Calculated properties

Crystal	Space group	Functional	Result
Cs2RbPO4	Imm2	r²SCAN	nearest neighbours (P–O) 1.55 Å; nearest neighbours (Rb–O) 2.65 Å; nearest neighbours (Cs–O) 2.94 Å
LaYCo3	Cmcm	r²SCAN	nearest neighbours (Co–Co) 2.27 Å; nearest neighbours (Y–Co) 2.92 Å; nearest neighbours (La–Co) 3.12 Å
Ca2Mg3Pt2	C2/m	r²SCAN	nearest neighbours (Mg–Pt) 2.72 Å; nearest neighbours (Ca–Pt) 3.05 Å
Y3Al	P63/mmc	r²SCAN	nearest neighbours (Y–Y) 3.27 Å; nearest neighbours (Y–Al) 3.33 Å
Sr4Mg3Ag2	C2/m	r²SCAN	nearest neighbours (Mg–Ag) 2.86 Å; nearest neighbours (Sr–Ag) 3.30 Å
Ir2B3	P63/mmc	r²SCAN	nearest neighbours (B–B) 2.03 Å; nearest neighbours (Ir–B) 2.16 Å
Bi3SeBr7	P3m1	r2SCAN+rVV10	nearest neighbours (Bi–Se) 2.82 Å; nearest neighbours (Bi–Br) 2.88 Å
Sc4Ni2IrCu	R-3m	r²SCAN	nearest neighbours (Sc–Ni) 2.73 Å; nearest neighbours (Sc–Ir) 2.75 Å; nearest neighbours (Sc–Cu) 2.77 Å
Pd2AuBi	P4/mmm	r²SCAN	nearest neighbours (Pd–Au) 2.86 Å; nearest neighbours (Pd–Bi) 2.93 Å
Na3Li2AtO6	C2/m	r²SCAN	nearest neighbours (At–O) 2.00 Å; nearest neighbours (Li–O) 2.19 Å; nearest neighbours (Na–O) 2.32 Å
Mg2NiGa8	P4/mmm	r²SCAN	nearest neighbours (Ni–Ga) 2.46 Å; nearest neighbours (Ga–Ga) 2.66 Å; nearest neighbours (Mg–Ga) 2.88 Å
CuSO4·3H2O	Cc	r²SCAN	nearest neighbours (H–O) 0.98 Å; nearest neighbours (S–O) 1.47 Å; nearest neighbours (Cu–O) 1.95 Å